Calculated properties

## GeSc₄SnTe₈ [No. 160]
DFT (PBEsol) results
V/N: 32 A^3/atom

## Ba₂CaRuS₆ (barium calcium ruthenium sulfide) [No. 87]
DFT (r2SCAN) results
V/N: 24 A^3/atom

## BaCd₃O₄ (barium cadmium oxide) [No. 65]
vdW-DF2 results
V/N: 17 A^3/atom

## W₃CrO₁₂ (tungsten chromium oxide) [No. 8], +3% biaxial strain in the (001) plane
MACE-MPA-0 (machine-learned potential) results
V/N: 15 A^3/atom

## Sc-Pd-Sn compound Sc₂Pd₂Sn [No. 127]
DFT (r2SCAN) results
V/N: 19 A^3/atom

## As₂GaIn₃Sb₂ [No. 25]
N12 results
V/N: 30 A^3/atom

## argyrodite BrLi₆O₅P, +1% biaxial strain in the (001) plane
DFT (PBEsol) results
V/N: 11 A^3/atom

## HfCuSiAs [P4/nmm]
DFT (r2SCAN) results
V/N: 16 A^3/atom